Calculated properties

According to DFT (r2SCAN), ScGeSe in P4/nmm has an energy of formation of -1.17 eV/atom.

According to r2SCAN, against HSE06's band edges, an interstitial copper atom (Cu_i) in δ′-strontium metasilicate has a defect's donor level, below the conduction-band bottom of 1.69 eV, a defect's acceptor level, above the valence-band top of 4.82 eV and a defect's deepest level, from the nearer band edge of 1.69 eV.

At the r2SCAN+rVV10 level, NdBrF2 in P2_1/m shows a hole self-trapping energy of 0.48 eV, a depth of the self-trapped hole's level of 1.64 eV and a hole hopping barrier of 0.095 eV.

At the DFT (r2SCAN) level, HfTa2C2 in R-3m shows a volume of 13.3 Å³/atom.

According to r2SCAN+rVV10, Yb4Bi3 in I-43d has an energy of formation of -1.07 eV/atom.

At the DFT (r2SCAN) level, MnAl7W12O48 in P1 shows an energy of formation of -2.54 eV/atom.

According to r2SCAN with independent particles and HSE06's gap, RbBaTaS4 in Pnma (gap: HSE06, wavelength: 589, thickness: 500) has a spread of the onset of absorption between polarisations of 0.30 eV, an absorption coefficient at 589 nm of 0.00 per μm, a limiting solar efficiency of a film 500 nm thick of 1.4 %, an electronic permittivity by independent particles of 4.68 and a Abbe number of 12.8.

At the hybrid DFT (HSE06) level, orthorhombic calcium hafnium oxide in Pnma shows a complexity factor of the electrons in HSE06 of 0.9, an electron mass in HSE06, in the lightest direction of 0.71 mₑ, an electron mass in HSE06, in the heaviest direction of 1.20 mₑ, a least vertical distance from the electrons' band to the next, near its edge, in HSE06 of 0.09 eV, an assured complexity factor of the electrons in HSE06 of 0.9 and an assured density-of-states mass of the electrons in HSE06 of 0.87 mₑ.